Calculated properties

| compound | symmetry | system | theory | result |
|---|---|---|---|---|
| NdGaO3 | Pnma | +1% biaxial strain in the (001) plane | PBEsol | longest Nd bond length in the first coordination shell 2.695 angstrom; out-of-plane strain ε⊥ for the (001) orientation -0.940 % |
| NdS3 | #63 | at 0.5 GPa | rev-vdW-DF2 | longest Nd bond length in the first coordination shell 2.952 angstrom; volumetric change -0.953 % |